r2SCAN+SOC predicts that KIn(C2O4)2·4H2O [I4_1/a, No. 88] has a hole-band spin splitting of 0.00 meV, a spin-splitting parameter α of the valence band of 0.00 eV Å, a spin splitting of the conduction band of 0.00 meV and a SOC-induced spin-splitting parameter α (conduction band) of 0.00 eV Å. r²SCAN gives CuLi2O2 [C2/m, No. 12] a stiffness matrix element C44 of 59.6 GPa, a stiffness matrix element C55 of 64.4 GPa, a stiffness matrix element C66 of 28.3 GPa, a stiffness matrix element C15 of 19.0 GPa, a stiffness matrix element C25 of -4.9 GPa and a stiffness matrix element C35 of 49.6 GPa. r²SCAN gives AuSc4TeSe2 [P2/m] a Sc–Se nearest-neighbor distance of 2.70 Å, an Au–Sc nearest-neighbor distance of 2.78 Å and a Sc–Te nearest-neighbor distance of 2.89 Å. r²SCAN predicts that Al5CoZr [P4/mmm, No. 123] has an imaginary dielectric function ε_2 (interband only) at 3 eV of 18 and an imaginary dielectric function ε_2 (interband only) at 5 eV of 13. r²SCAN gives Cr2FeIr6 [Fmmm] a cell volume per atom of 13.6 Å³/atom. r²SCAN predicts that Ti9O2N4 [P-3c1, No. 165] has a ratio of absorption cross-section to particle volume for a small sphere suspended in water at wavelengths of 400 to 700 nm of 14 μm²/μm³ and a ratio of absorption cross-section to particle volume for a small sphere suspended in water at wavelengths of 700 to 1350 nm of 5.3 μm²/μm³. r²SCAN predicts that Sn7Mn2La3 [Cmmm, No. 65] has a largest sphere-integrated spin magnetic moment of 3.54 μB. r²SCAN predicts that In2Rh3Nb [P4/mmm, No. 123] has an average QTAIM charge of Nb of 1.21 e, an average QTAIM charge of Rh of -0.82 e and an average QTAIM charge of In of 0.63 e. r²SCAN predicts that IrFeNb6 [Pm-3, No. 200] has a stiffness matrix element C11 of 387 GPa, a stiffness matrix element C12 of 112 GPa and a stiffness matrix element C44 of 67.2 GPa. r2SCAN+rVV10 predicts that Tl3Sc3USe8 [R-3m] has a Sc–Se nearest-neighbor distance of 2.72 Å, a U–Se nearest-neighbor distance of 2.83 Å and a Tl–Se nearest-neighbor distance of 3.27 Å. r²SCAN gives K2TiF6 [P63mc] a mean K Bader volume of 18.7 Å^3, a mean Ti Bader volume of 6.4 Å^3 and a mean F Bader volume of 15.0 Å^3. r²SCAN gives Ba2Mn5Ge4 [C2/m] a Ba 5p electron count per atom (filled states) of 6.0, an E_F-referenced center of mass of the occupied Ba 5p partial DOS of -13.73 eV, a Mn 3d electron count per atom (filled states) of 5.6, an E_F-referenced center of mass of the occupied Mn 3d partial DOS of -3.11 eV, a Ge 4s electron count per atom (filled states) of 1.6 and an E_F-referenced center of mass of the occupied Ge 4s partial DOS of -8.45 eV.